- PdAuSn (I4mm), (110) surface, 12.5 Å film: HSE12s computed band gap 0.0 eV